Calculated properties

| Compound | Space group | Theory | Lowest q = 0 optical phonon frequency ν$_{opt}$ (minus sign if imaginary) [cm^-1] |
|---|---|---|---|
| cesium potassium palladium hydride CsKPdH$_2$ | I4mm | MACE-MPA-0 (machine-learned potential) | 34.72 |
| Ti-Mo-Pt compound Ti$_3$Mo$_2$Pt | Cmmm | DFT (PBEsol) | 99.01 |
| Pt-Pd-Bi compound Pt$_4$Pd$_4$Bi | I4/mmm | DFT (PBEsol) | 86.70 |
| Sc-Pt-Sn compound Sc$_2$Pt$_3$Sn | P-3m1 | DFT (PBEsol) | 12.58 |
| Fe-Co-Al compound FeCo$_5$Al$_4$ | P4/mmm | DFT (PBEsol) | 104.1 |
| Ag-Cu compound Ag$_3$Cu$_2$ | I4/mmm | MEAM (force field) | 75.64 |
| barium magnesium arsenide Ba$_2$MgAs$_2$ | Cmc2$_1$ | DFT (PBEsol) | 58.47 |
| Co-Ni compound Co$_4$Ni | Immm | SevenNet-0 (machine-learned potential) | 104.1 |
| strontium aluminum antimonide Sr$_6$AlSb$_2$ | P-62m | DFT (PBEsol) | 56.85 |
| rubidium sodium iridium bromide Rb$_2$NaIrBr$_6$ | P-3m1 | DFT (PBEsol) | 17.54 |
| CdHg2Zn2Se5 | Imm2 | DFT (PBEsol) | 16.80 |
| Mg-Pd-Zn compound Mg$_2$Pd$_3$Zn | P4/mmm | DFT (PBEsol) | 84.96 |